| formula | symmetry | theory | averaged K self-IFC [N/m] | averaged Mg self-IFC [N/m] | averaged Cl self-IFC [N/m] |
|---|---|---|---|---|---|
| K2Mg3Cl8 | No. 12 | r²SCAN+rVV10 | 37 | 92 | 66 |